Computed values

Q: What does r²SCAN give for monoclinic SrLaMnTaO<sub>6</sub> in Pc, no. 7?
A: The E<sub>FM</sub> − E<sub>min</sub> (minimum over collinear and non-collinear orders) is 9 meV per magnetic atom.

Q: What does r²SCAN+D4 give for the (101) facet of orthorhombic La<sub>3</sub>NS<sub>3</sub> in Pnma, no. 62?
A: The specific surface energy is 0.71 J/m2.

Q: What does the study of a defect (r²SCAN+rVV10, against HSE06's band edges) give for H<sub>i</sub> in 12R-PbI<sub>2</sub>?
A: The mid-gap defect formation energy in the most favourable chemical-potential limit is 2.10 eV.

Task: estimate the r²SCAN result for PbZr7O16 in P1.
Answer: average volume per atom 11.6 A^3/atom

Task: estimate the r²SCAN result for PbGaO(BO3) in Pnma.
Answer: surface V_O formation energy 4.11 eV

Q: What does r²SCAN give for stannite-type CuZn<sub>2</sub>InS<sub>4</sub>?
A: The hydrogenic donor ionization energy E<sub>D</sub> is 26.1 meV, the effective Bohr radius of a hydrogenic donor is 28.8 angstrom and the static permittivity ε<sub>s</sub> in the screened Coulomb potential of a point charge is 9.6.

Q: What does the study of doping limits (r²SCAN, against HSE06's band edges) give for AgCu2SbS4 in I-42m?
A: The n-type pinning energy below the CBM is 0.029 eV and the E<sub>pin</sub>(p-type) − E<sub>VBM</sub> is -0.72 eV.

Task: estimate the GGA-PBEsol result for orthorhombic NbSi in Cmcm, no. 63.
Answer: bulk modulus B 198 GPa